First-principles data

Compound & Symmetry & Theory & Remark & Result \\
\hline
La1 Mn2 Na1 O6 & Pmma, #51 & r2SCAN+U & - & enthalpy of formation -2.40 eV/atom \\
Al3 B1 C4 Si1 & R3m, #160 & diffusion Monte Carlo on cohesion (with LDA's fixed nodes, against r2SCAN) & - & cohesive energy correction ΔE$_{coh}$ from diffusion quantum Monte Carlo -0.02 eV/atom \\
F5 Ge1 Sc1 Se1 & Imma, #74 & r2SCAN+rVV10 & - & enthalpy of formation -2.90 eV/atom \\
Ag1 Pt3 Ti2 & Pmm2, #25 & r2SCAN meta-GGA & - & enthalpy of formation -0.82 eV/atom \\
V3CrRu4 & Im-3m & r2SCAN meta-GGA & - & mean atomic volume 13.4 A^3/atom \\
HfO(NO3)2 & I-4 & r2SCAN+rVV10 & - & density ρ 3.79 g/cm^3; ΔE vs. competing phases 78 meV/atom; cohesive energy 4.87 eV/atom \\
Gd1 H6 Rb1 Ru1 & F$\bar{4}$3m, #216 & the RPA on the spins' coupling (on r2SCAN+U's orbitals) & too small to rank the orders & energy of antiparallel relative to parallel spins in the random phase approximation 1 meV per magnetic atom \\
Hf2 O5 Ti1 & P2$_{1}$/c, #14 & r2SCAN+U & - & density ρ 8.35 g/cm^3; ΔE vs. competing phases 66 meV/atom \\